DFT results

triclinic MnV(P₂O₇)₂ in #1 / r²SCAN+U / calculated Eg 0.79 eV
hexagonal SrIr₃B₂ in #191, 193Ir Mössbauer parameters / DFT-r2SCAN / δ(Ir) relative to metallic Ir -0.18 mm/s
monoclinic BaNi(SO₄)₂ in #12 / DFT-HSE06 / calculated Eg 5.75 eV
monoclinic SbP₂O₆F in #15 / DFT-r2SCAN / hole eff. mass (11° from c) 0.94 m_e / hole effective mass mh* at 11° from the (100) normal 3.2 m_e / hole effective mass along b 11 m_e
orthorhombic Au₄BiSb in #38 / DFT-r2SCAN / ε2 at 0.5 eV excluding the intraband (Drude) term 59 / ε2 at 0.75 eV excluding the intraband (Drude) term 56 / ε2 at 1 eV excluding the intraband (Drude) term 46 / ε2 at 1.25 eV excluding the intraband (Drude) term 36 / ε2 at 1.5 eV excluding the intraband (Drude) term 27 / ε2 at 2 eV excluding the intraband (Drude) term 22
Zr4Nb2C3As3 in C2/c / DFT-r2SCAN / average Bader charge of Zr 1.79 e / average Bader charge of Nb 1.50 e / average Bader charge of C -2.05 e / average Bader charge of As -1.34 e
Bi2O2(SO3) in P1 / DFT-r2SCAN / stiffness coefficient c24 -1.9 GPa / stiffness coefficient c25 -8.5 GPa / stiffness coefficient c26 4.7 GPa / stiffness coefficient c34 10.5 GPa / stiffness coefficient c35 -10.7 GPa / stiffness coefficient c36 1.4 GPa
monoclinic TaRh₂Te₆ in #12 / r²SCAN+rVV10 / EFG Vzz (Rh) 2.73 ×10²¹ V/m² / Rh-site field-gradient asymmetry parameter 0.58 / EFG Vzz (Ta) 14.8 ×10²¹ V/m² / Ta-site field-gradient asymmetry parameter 0.85 / magnitude of the Ta quadrupole coupling constant 1135 MHz / highest nuclear quadrupole resonance frequency of tantalum 225 MHz
TeO3 in Pnma / DFT-r2SCAN / B0 118 GPa
tetragonal Sc₃In₂Al in #123 / DFT-r2SCAN / Sc 3d partial density of states at the Fermi level per eV per Sc atom 0.79 / In 5s partial density of states at the Fermi level per eV per In atom 0.019 / In 5p partial density of states at the Fermi level per eV per In atom 0.19 / Al 3p partial density of states at the Fermi level per eV per Al atom 0.16
monoclinic Dy₂Co₃Si₅ in #15 / DFT-r2SCAN (remark: 4f moments left out) / d ln M/d ln V 4.14 / bulk modulus B 150 GPa
SbAsSe3 in P21/m / r²SCAN+rVV10 / V/N 26.0 Å³ per atom
rhombohedral Sr₇ZrSi₆O₂₁ in #148 / r²SCAN + SOC / spin splitting ΔEVB 0.00 meV / valence-band spin-splitting coefficient α 0.00 eV Å / conduction-band spin splitting 0.00 meV / conduction-band spin-splitting coefficient α 0.00 eV Å
tetragonal Cu₂CdSiSe₄ in #121 / DFT-r2SCAN / selenium 4p band centre (filled states only, valence band top at zero) -3.72 eV
rhombohedral BaPdZn₂ in #160 / DFT-r2SCAN / magnitude of the Pd quadrupole coupling constant 178 MHz / highest nuclear quadrupole resonance frequency of palladium 53.5 MHz
monoclinic PdAuSb₄ in #14 / DFT-r2SCAN / density of states at the Fermi level 0.45 per eV per atom
monoclinic yttrium oxyorthogermanate (Y₂GeO₅) in #14 / DFT-HSE06 / calculated Eg 5.72 eV
tetragonal BaMgIrZn₂ in #123 / DFT-r2SCAN / Ba 5d partial density of states at the Fermi level per eV per Ba atom 0.99 / Ir 5d partial density of states at the Fermi level per eV per Ir atom 0.25 / Zn 3d partial density of states at the Fermi level per eV per Zn atom 0.012
triclinic Na₂CrTi₂Se₆ in #2 / DFT-r2SCAN / electron density-of-states effective mass 3.0 m_e / effective DOS Nc (T = 300 K) 1.3e+20 cm⁻³ / energy difference from the first conduction band to the next with the same spin 0.01 eV / absolute energy difference between the majority- and minority-spin conduction band edges 0.05 eV / effective mass of holes 1.4 m_e / valence-band density-of-states effective mass 3.0 m_e
orthorhombic LiCdNbO₄ in #63 / DFT-r2SCAN / first-neighbor distance r(Nb–O) 1.84 Å / first-neighbor distance r(Li–O) 1.92 Å / first-neighbor distance r(Cd–O) 2.27 Å
monoclinic NiFe₂Cl₈ in #12 / r²SCAN+U+rVV10 / EFG Vzz (Ni) 1.28 ×10²¹ V/m² / Ni-site field-gradient asymmetry parameter 0.15 / magnitude of the Ni quadrupole coupling constant 5.02 MHz / highest nuclear quadrupole resonance frequency of nickel 2.52 MHz / EFG Vzz (Fe) -4.89 ×10²¹ V/m² / Fe-site field-gradient asymmetry parameter 0.72
monoclinic YRhZn₃ in #11 / DFT-r2SCAN / stiffness coefficient c46 16.6 GPa
orthorhombic Ca₂PuIr₂ in #71, 193Ir Mössbauer parameters / DFT-r2SCAN / δ(Ir) relative to metallic Ir 1.97 mm/s
In4GaSn in P4/mmm / DFT-r2SCAN / E_f 0.09 eV/atom